Within hybrid DFT (HSE06), Hg on Al's site in wurtzite AlN (P63mc) (in its lowest form at each charge) (remark: not checked against measurements) is found to have a formation energy relative to the unstrained crystal at -1.5% hydrostatic volume strain, charge +1, Fermi energy at the valence band edge of 224 meV, a formation energy relative to the unstrained crystal at +1.5% hydrostatic volume strain, charge +1, Fermi energy at the valence band edge of -219 meV, a ΔE_form (-2% biaxial strain, (001) plane, q = +1, E_F at VBM) of 283 meV, a ΔE_form (+2% biaxial strain, (001) plane, q = +1, E_F at VBM) of -287 meV, a formation energy at -1% strain under [100] uniaxial stress relative to the unstrained crystal, charge state +1, energetically most favourable orientation, Fermi level at the valence band maximum of 14 meV and a formation energy at +1% strain under [100] uniaxial stress relative to the unstrained crystal, charge state +1, energetically most favourable orientation, Fermi level at the valence band maximum of -97 meV.

Within hybrid DFT (HSE06), P on Ge's site next to P on Si's site in zinc-blende SiGe (F-43m) (an ordered alloy, in its lowest form at each charge) (remark: not checked against measurements) is found to have a hydrostatic strain-induced shift in formation energy for charge state q = 0 at ΔV/V = -1.5% of -15 meV, a hydrostatic strain-induced shift in formation energy for charge state q = 0 at ΔV/V = +1.5% of 12 meV, an E_f(ε) − E_f(0) for charge state q = 0, biaxial strain ε = -2% in the (001) plane, most favorable orientation of -71 meV, an E_f(ε) − E_f(0) for charge state q = 0, biaxial strain ε = +2% in the (001) plane, most favorable orientation of -16 meV, a change in defect formation energy at -1% strain under uniaxial stress along [110] for charge state 0, most favorable orientation of -73 meV and a change in defect formation energy at +1% strain under uniaxial stress along [110] for charge state 0, most favorable orientation of -69 meV.

Within hybrid DFT (HSE06), an oxygen-site vacancy (VO) in HfZrO4 (HZO) (Pc) (an ordered alloy, in its lowest form at each charge) (remark: not checked against measurements) is found to have a hydrostatic strain-induced shift in formation energy for charge state q = 0 at ΔV/V = -1.5% of -42 meV, a hydrostatic strain-induced shift in formation energy for charge state q = 0 at ΔV/V = +1.5% of 35 meV, a change in defect formation energy at -2% biaxial strain in the (001) plane for charge state 0 of -49 meV, a change in defect formation energy at +2% biaxial strain in the (001) plane for charge state 0 of 4 meV, a formation energy change ΔE_form of the defect in charge state 0 (uniaxial stress ∥ [100], -1% strain) of -12 meV and a formation energy change ΔE_form of the defect in charge state 0 (uniaxial stress ∥ [100], +1% strain) of 8 meV.

A silver dopant on a cobalt site (AgCo) in fluorite-type cobalt disilicide was studied in DFT-PBEsol (remark: not checked against measurements), where its change in defect formation energy at -1.5% volumetric strain under hydrostatic deformation equals 210 meV, its change in defect formation energy at +1.5% volumetric strain under hydrostatic deformation equals -204 meV, its formation energy shift under -2% in-plane biaxial strain on (001) equals 179 meV, its formation energy shift under +2% in-plane biaxial strain on (001) equals -255 meV, its ΔE^f (σ ∥ [100], ε = -1%) equals 29 meV and its ΔE^f (σ ∥ [100], ε = +1%) equals -37 meV.

A titanium dopant on a germanium site (TiGe) in rutile germanium dioxide (P42/mnm) (in its lowest form at each charge) was studied in hybrid DFT (HSE06) (remark: not checked against measurements), where its hydrostatic strain-induced shift in formation energy for charge state q = 0 at ΔV/V = -1.5% equals 78 meV, its hydrostatic strain-induced shift in formation energy for charge state q = 0 at ΔV/V = +1.5% equals -73 meV, its change in defect formation energy at -2% biaxial strain in the (001) plane for charge state 0 equals 126 meV, its change in defect formation energy at +2% biaxial strain in the (001) plane for charge state 0 equals -88 meV, its formation energy change ΔE_form of the defect in charge state 0 (uniaxial stress ∥ [100], -1% strain) equals 15 meV and its formation energy change ΔE_form of the defect in charge state 0 (uniaxial stress ∥ [100], +1% strain) equals -15 meV.

Within hybrid DFT (HSE06), an interstitial magnesium atom (Mg(i)) in silicon-I (in its lowest form at each charge) is found to have a formation energy relative to the unstrained crystal at -1.5% hydrostatic volume strain, charge +2, Fermi energy at the valence band edge of 129 meV, a formation energy relative to the unstrained crystal at +1.5% hydrostatic volume strain, charge +2, Fermi energy at the valence band edge of -124 meV, a ΔE_form (-2% biaxial strain, (001) plane, q = +2, E_F at VBM) of 413 meV, a ΔE_form (+2% biaxial strain, (001) plane, q = +2, E_F at VBM) of 132 meV, a formation energy change ΔE_form at the VBM for defect charge +2 (uniaxial stress ∥ [110], -1% strain) of 198 meV and a formation energy change ΔE_form at the VBM for defect charge +2 (uniaxial stress ∥ [110], +1% strain) of 30 meV.

A beryllium dopant on a gallium site (BeGa) in wurtzite gallium nitride (in its lowest form at each charge) was studied in hybrid DFT (HSE06) (remark: not checked against measurements), where its hydrostatic strain-induced shift in formation energy for charge state q = 0 at ΔV/V = -1.5% equals -68 meV, its hydrostatic strain-induced shift in formation energy for charge state q = 0 at ΔV/V = +1.5% equals 58 meV, its change in defect formation energy at -2% biaxial strain in the (001) plane for charge state 0 equals -227 meV, its change in defect formation energy at +2% biaxial strain in the (001) plane for charge state 0 equals 205 meV, its formation energy change ΔE_form of the defect in charge state 0 (uniaxial stress ∥ [100], -1% strain) equals -37 meV and its formation energy change ΔE_form of the defect in charge state 0 (uniaxial stress ∥ [100], +1% strain) equals 36 meV.

Within DFT-PBEsol, a chromium substitutional (CrPt) in face-centered cubic platinum (remark: this method missed its lab check) is found to have a change in defect formation energy at -1.5% volumetric strain under hydrostatic deformation of -76 meV, a change in defect formation energy at +1.5% volumetric strain under hydrostatic deformation of 68 meV, a formation energy shift under -2% in-plane biaxial strain on (111) of -57 meV, a formation energy shift under +2% in-plane biaxial strain on (111) of 90 meV, a ΔE^f (σ ∥ [100], ε = -1%) of -8 meV and a ΔE^f (σ ∥ [100], ε = +1%) of 9 meV.